formula & symmetry & theory & atomic volume [Å³/atom] \\
\hline
NaSSbSe & Cc, no. 9 & DFT (r2SCAN) & 27.2 \\